DFT results

Compound & Space group & Theory & Result \\
\hline
tetragonal Sn2Ga2In & P4/mbm & r2SCAN & absorption cross section per unit volume of a small sphere in water from 400 to 700 nm 4.2 μm²/μm³; absorption cross section per unit volume of a small sphere in water from 700 to 1350 nm 1.3 μm²/μm³ \\
tetragonal Cu3Ca5 & P4/mmm & r2SCAN & mean atoms-in-molecules (AIM) charge on Ca 1.15 e; mean atoms-in-molecules (AIM) charge on Cu -1.92 e \\
ZrCoIr2 & P4/mmm & r2SCAN & enthalpy of formation -0.58 eV per atom \\
tetragonal IrNi3 & I4/mmm & r²SCAN+SOC & magnetocrystalline anisotropy coefficient 16.5 MJ/m³; MCA energy 1.2 meV per magnetic atom; μ₀H_a 54 T; hardness parameter κ 5.88; theoretical maximum energy product 120 kJ/m³; spin magnetization 0.78 T \\
tetragonal Al2HfGe & I4/mmm & r2SCAN & orbital-resolved DOS at EF for Hf 5d (eV⁻¹ per Hf atom) 0.65; orbital-resolved DOS at EF for Al 3p (eV⁻¹ per Al atom) 0.11; orbital-resolved DOS at EF for Ge 4s (eV⁻¹ per Ge atom) 0.015; orbital-resolved DOS at EF for Ge 4p (eV⁻¹ per Ge atom) 0.35 \\
Ir2InB2 & I4/mmm & r2SCAN & imaginary dielectric function ε2 (interband only) at 0.5 eV 28; imaginary dielectric function ε2 (interband only) at 0.75 eV 21; imaginary dielectric function ε2 (interband only) at 1 eV 17; imaginary dielectric function ε2 (interband only) at 1.25 eV 14; imaginary dielectric function ε2 (interband only) at 1.5 eV 13; imaginary dielectric function ε2 (interband only) at 2 eV 14 \\
TaCoIrPt & Pmmm & r2SCAN & EFG tensor eigenvalue Vzz for Ta -5.45 ×10²¹ V/m²; Ta quadrupolar asymmetry parameter ηQ 0.86; Ta quadrupolar coupling magnitude 418 MHz; highest Ta NQR frequency 82.4 MHz; EFG tensor eigenvalue Vzz for Co -2.00 ×10²¹ V/m²; Co quadrupolar asymmetry parameter ηQ 0.80 \\
tetragonal Ga4Ni2Co & I4/mmm & r2SCAN & enthalpy of formation -0.28 eV per atom \\